DFT results

| Crystal | System | Method | Remark | ¹⁷O NMR quadrupolar coupling parameter C_Q [MHz] | Electric field gradient asymmetry parameter |
|---|---|---|---|---|---|
| amorphous In-Ga-Zn oxide (In:Ga:Zn = 2:1:3) | O atom (bonded to 2 In and 2 Zn at 1.99 to 2.18 Å) (the lower in coupling of 2 such), defect-free, quenched sample 4 | DFT-r2SCAN | such values missed their lab check; a learned potential made the glass; the sign means little, as η is near 1 | -2.83 | 0.97 |